First-principles data

Calculations on Al6Re (Cmcm) (0.2 at.% excess Al) with PBEsol + dilute-defect thermodynamics (remark: the same calculation in r2SCAN missed its lab check on diffusion in compounds) yield an effective activation energy for diffusion via Al vacancies along the b axis at 300 °C (formation + migration) of 2.00 eV and an effective activation energy for diffusion via Al interstitials along the b axis at 300 °C (formation + migration) of 1.75 eV.